Computed values

r²SCAN predicts that Sc₂Cu₂Se₂TeS (space group No. 1) (lattice parameters set to Cu₂Al₂Se₂TeS values) has a mean electron effective mass of 1.05 m_e.